Simulation summary

| compound | symmetry | method | remark | V/N [Å3/atom] |
|---|---|---|---|---|
| LaMn2Sn2 | I4/mmm | r2SCAN | not the ground state | 24.2 |